Calculated properties

## GeSi4C2 in Cm, Al incorporated on the Si sublattice (site 5 of 8), on 1 of 24 sublattice sites
AM05 results
remark: doubtful: it includes the strain energy of another functional's geometry
ΔE_sub: 0.8 eV

## BiCoAsO5 in P-1, Mg incorporated on the Bi sublattice, on 1 of 4 sublattice sites
PBEsol results
ΔE_sub: -2.7 eV

## OsCs2Cl5Br in I4mm, I incorporated on the Br sublattice, on 1 of 4 sublattice sites
r2SCAN+D3(BJ)-ATM results
ΔE_sub: 0.5 eV

## AlIn3As2Sb2 in P3m1, Te incorporated on the Sb sublattice (site 2 of 2), on 1 of 8 sublattice sites
AM05 results
remark: doubtful: it includes the strain energy of another functional's geometry
ΔE_sub: 0.0 eV

## WRh3 in P63/mmc, Ir substituting for Rh, 1 in 18
r2SCAN results
ΔE_sub: -0.2 eV

## Cu2C3S3 in P-1, Pt incorporated on the Cu sublattice (site 3 of 3), on 1 of 8 sublattice sites
PBEsol results
ΔE_sub: 0.6 eV

## HfTaGe in I4/mmm, Pb substituting for Ge, 1 in 10
r2SCAN results
ΔE_sub: 2.2 eV

## thortveitite (scandium disilicate), Ru incorporated on the Si sublattice, on 1 of 8 sublattice sites
r2SCAN results
ΔE_sub: 7.5 eV